First-principles data

According to HSE06, CdYCsSe3 (Cmcm) (temperature: 300) has a HSE06 lattice thermal conductivity κ_lat in the c direction at 300 K from the phonon Boltzmann equation of 0.89 W/(m·K).